SOGGA11 predicts that Ni15PdPt16 (I4/mmm) has an electronic DOS in a window of about ±0.4 eV centered on the Fermi energy of 1.593 states/eV per atom, a spin polarization near the Fermi level of -33.53 % and a max. atomic spin moment ms of 0.755 Bohr magnetons.
HSE06 predicts that a substitutional Ca atom (CaAu) in bcc gold (1 out of 32) has an electronic DOS in a window of about ±0.4 eV centered on the Fermi energy of 0.233 states/eV per atom.